| compound | symmetry | system | theory | remark | result |
|---|---|---|---|---|---|
| TaNi2Ga | P4/mmm | - | HISS | - | electronic DOS in a window of about ±0.2 eV centered on the Fermi energy 0.495 states/eV per atom; average Fermi velocity 5.973 10⁵ m/s |
| Au2Si | Cmc2_1 | - | TM | - | electronic DOS in a window of about ±0.2 eV centered on the Fermi energy 0.142 states/eV per atom; energy per atom referenced to the Fm-3m structure 2.75 meV/atom |
| IrPdO4 | Cmmm | +2.25% biaxial strain in the (001) plane | PBEsol | - | electronic DOS in a window of about ±0.2 eV centered on the Fermi energy 0.714 states/eV per atom; spin polarization near E_F 5.85 %; largest single-site spin moment (m_max) 0.221 Bohr magnetons |
| ScAu4 | I4/m | +2.4% [110] uniaxial strain, lateral dimensions fixed | LAK | - | electronic DOS in a window of about ±0.2 eV centered on the Fermi energy 0.287 states/eV per atom |
| TiPdPt | P6_3/mmc | - | r2SCAN | - | electronic DOS in a window of about ±0.2 eV centered on the Fermi energy 0.725 states/eV per atom; ħω_p (directional average) 4.642 eV; intraband plasma frequency ω_p (E ∥ ab) 4.329 eV; intraband plasma energy for polarisation parallel to the c axis 5.212 eV; mean ρ_0 × λ over crystal directions 10.03 10⁻¹⁶ Ω m²; in-plane ρλ product 11.85 10⁻¹⁶ Ω m² |
| MoPtNi2 | I-4m2 | - | AM05 | - | electronic DOS in a window of about ±0.2 eV centered on the Fermi energy 0.780 states/eV per atom; average Fermi velocity 3.019 10⁵ m/s |
| TiNiCuIn | F-43m | - | LAK | - | electronic DOS in a window of about ±0.2 eV centered on the Fermi energy 0.491 states/eV per atom; average Fermi velocity 3.275 10⁵ m/s |
| CoB | Pnma | - | LDA | - | electronic DOS in a window of about ±0.2 eV centered on the Fermi energy 0.211 states/eV per atom |
| CoGa2 | P4/mmm | - | rev-vdW-DF2 | - | electronic DOS in a window of about ±0.2 eV centered on the Fermi energy 0.555 states/eV per atom; average Fermi velocity 5.230 10⁵ m/s; Hill shear modulus 65.84 GPa; VRH-averaged elastic modulus E 168.0 GPa; elastic stiffness coefficient c11 241.2 GPa; elastic stiffness coefficient c12 28.94 GPa |
| Pb2SiGe3 | P3m1 | - | r2SCAN+rVV10 | - | electronic DOS in a window of about ±0.2 eV centered on the Fermi energy 0.119 states/eV per atom |
| RbTcF6 | Fm-3m | biaxially strained by +3% in the (110) plane | r2SCAN+rVV10 | doubtful: the average over energy may be far from the value at the Fermi level itself, and can even change the other way | electronic DOS in a window of about ±0.2 eV centered on the Fermi energy 2.076 states/eV per atom |
| rock-salt TaO | - | - | r2SCAN-L | - | electronic DOS in a window of about ±0.2 eV centered on the Fermi energy 0.656 states/eV per atom; average Fermi velocity 7.752 10⁵ m/s |
| MnCo2Pt | P4/mmm | - | HISS | - | electronic DOS in a window of about ±0.2 eV centered on the Fermi energy 0.266 states/eV per atom; spin polarization near E_F -45.70 %; elastic stiffness coefficient c11 141.9 GPa; elastic stiffness coefficient c12 239.8 GPa; elastic stiffness coefficient c13 171.0 GPa; elastic stiffness coefficient c33 201.7 GPa |
| PbSc2RuO6 | R3 | biaxially strained by +1% in the (0001) plane | LDA | - | electronic DOS in a window of about ±0.2 eV centered on the Fermi energy 0.497 states/eV per atom; spin polarization near E_F -90.78 %; largest single-site spin moment (m_max) 1.371 Bohr magnetons |
| TaNb3AsBi3 | Pmm2 | uniaxial strain ∥ [010]: -2.4% | r2SCAN+SOC | - | electronic DOS in a window of about ±0.2 eV centered on the Fermi energy 0.262 states/eV per atom |
| MoRh | P2/m | - | HISS | - | electronic DOS in a window of about ±0.2 eV centered on the Fermi energy 0.537 states/eV per atom |
| Nb2CrMn | Fm-3m | - | LDA | - | electronic DOS in a window of about ±0.2 eV centered on the Fermi energy 0.792 states/eV per atom; average Fermi velocity 4.057 10⁵ m/s |
| La3YBi4 | Cmmm | +2.25% shear strain between [100] and [001] | PBEsol | - | electronic DOS in a window of about ±0.2 eV centered on the Fermi energy 0.150 states/eV per atom; elastic strain energy 3.254 meV/atom; σ_shear 1.361 GPa |
| Sr2CuO3 | Immm | biaxially strained by +2.4% in the (001) plane | EV93 | - | electronic DOS in a window of about ±0.2 eV centered on the Fermi energy 0.117 states/eV per atom |
| SrMg2ZnGa | I4mm | - | LDA | - | electronic DOS in a window of about ±0.2 eV centered on the Fermi energy 0.663 states/eV per atom |
| NbMo4Pt2Al | P-4m2 | on the lattice of NbMo4Pt2Cu | vdW-DF-cx | - | electronic DOS in a window of about ±0.2 eV centered on the Fermi energy 0.832 states/eV per atom |
| L12 TaRh3 | - | uniaxial strain ∥ [001]: +1.2% | PBEsol | - | electronic DOS in a window of about ±0.2 eV centered on the Fermi energy 0.524 states/eV per atom; average Fermi velocity 5.329 10⁵ m/s; elastic strain energy 2.181 meV/atom; uniaxial stress (tension positive) 4.072 GPa |
| LaScSbTe | R3m | - | MS1 | - | electronic DOS in a window of about ±0.2 eV centered on the Fermi energy 0.446 states/eV per atom; average Fermi velocity 5.698 10⁵ m/s |
| In4SSe3Te2 | R3m | - | optB86b-vdW | - | electronic DOS in a window of about ±0.2 eV centered on the Fermi energy 0.227 states/eV per atom |